ISb(10-1) in C2/m was studied in r2SCAN+rVV10, where its surface energy equals 0.19 J/m².